amorphous SiO2 surface bearing 4.1 OH groups per nm², reaction O-[C5H13O2Si]* + HfCl4 → O-HfCl3* + [C5H13O2Si]Cl at a full inhibitor layer of trimethoxy(propyl)silane (bound by Si(nPr)(OMe)3 + H* → SiC5H13O2* + CH4O; 2.8 per nm²), 1.45 nm² cell, gas at 10 Pa by transition-state theory on ωB97M-V//r2SCAN+rVV10 (remark: not checked against measurements; one patch of a glass that a learned potential made; the slab has a lower form; with estimated vibrations) -> lg(r_net / s⁻¹) per site, competing pathways excluded, T = 150 °C -19.8, lg(r_net / s⁻¹) per site, competing pathways excluded, T = 250 °C -16.4, lg(r_net / s⁻¹) per site, competing pathways excluded, T = 350 °C -14.1